Computed values

Task: estimate the hybrid DFT (HSE06) result for Ho1 O8 Rb1 S2 (space group P3̄, no. 147) (remark: 4f levels left out).
Answer: computed electronic band gap 7.6 eV